First-principles data

tetragonal WCuBa2O6 [I4/mmm, no. 139] by DFT-PBEsol (remark: doubtful: the moment doesn't fit the electron count, so bands are partly filled on this k-mesh) -> density of states within about 0.4 eV of the Fermi level 0.150 states/eV per atom, spin polarisation near the Fermi level -23.22 %, largest spin moment on one atom 0.589 μB
monoclinic BeMgSe2 [Cm, no. 8], Cl at the Se position (next to 1 Be), 1/24 substitution by DFT-HSE06 -> substitution energy 1.19 eV
orthorhombic Hf2B3 [Cmcm, no. 63], (100)-oriented surface, film thickness 6.9 Å by HSEsol -> calculated band gap 0.00 eV
monoclinic Ba4SbS2 [P21/m, no. 11], neutral native Ba interstitial, 28 atoms per supercell by DFT-HSE06 -> density of states within about 0.4 eV of the Fermi level 0.428 states/eV per atom
trigonal PtHfGe [P31m, no. 157], Co at the Pt position, 1/9 substitution by DFT-r2SCAN (remark: doubtful: the cells may differ in a second way, such as a distortion that only some of them made, so their differences needn't come from the stated change) -> density of states within about 0.4 eV of the Fermi level 0.379 states/eV per atom
orthorhombic CuMn5Ge2 [Amm2, no. 38] by DFT-PBEsol -> calculated band gap 0.00 eV
orthorhombic NiVGe [Pnma, no. 62], (110)-oriented surface, film thickness 4.6 Å by DFT-PBEsol -> density of states within about 0.2 eV of the Fermi level 0.941 states/eV per atom
tetragonal InKTe2 [I4/mcm, no. 140], neutral native Te interstitial, 32-atom supercell, referenced to the pure elements by SevenNet-0 (machine-learned potential) (remark: doubtful) -> formation energy 0.76 eV
tetragonal Cu5Rh [P4/mmm, no. 123] by vdW-DF3-opt1 -> density of states within about 0.2 eV of the Fermi level 0.676 states/eV per atom
platinum, (111) surface slab, around 9 angstroms thick, outermost platinum swapped out for cobalt by DFT-PBEsol -> density of states within about 0.2 eV of the Fermi level 1.377 states/eV per atom, spin polarisation near the Fermi level -71.81 %, largest spin moment on one atom 2.044 μB
monoclinic Ba4Ge2O [P21/m, no. 11], As at the Ge position (site 2 of 2), x_As = 25% by DFT-HSE06 -> density of states within about 0.4 eV of the Fermi level 0.315 states/eV per atom
trigonal SnHgSe [P3m1, no. 156], (11-20)-oriented surface, film thickness 6.2 Å by DFT-r2SCAN -> ionization potential 4.81 eV